Calculated properties

We ran r2SCAN on C1 Mo1 V1 [P3m1] and found that its ħω_p is 5.24 eV, its square root of the mean-square Fermi velocity is 5.08 ×10⁵ m/s, its ρ_0 × λ is 9.38 ×10⁻¹⁶ Ω m², its smallest intraband plasma frequency is 4.97 eV, its max. plasma freq. is 5.75 eV and its best-axis ρλ is 8.03 ×10⁻¹⁶ Ω m².
We ran r2SCAN on Au3 Sr1 [Pnma] and found that its ħω_p is 4.09 eV, its square root of the mean-square Fermi velocity is 7.26 ×10⁵ m/s, its ρ_0 × λ is 22.6 ×10⁻¹⁶ Ω m², its smallest intraband plasma frequency is 3.51 eV, its max. plasma freq. is 4.93 eV and its best-axis ρλ is 16.5 ×10⁻¹⁶ Ω m².